Compound & Space group & Method & Result \\
\hline
NiPtCuSn & Pmmm, #47 & r2SCAN & mean Bader charge (Ni) -0.01 e; mean Bader charge (Pt) -0.90 e; mean Bader charge (Cu) 0.16 e; mean Bader charge (Sn) 0.75 e \\
Rh$_{3}$Al & I4/mmm, #139 & r2SCAN & mean Bader charge (Rh) -0.66 e; mean Bader charge (Al) 1.98 e \\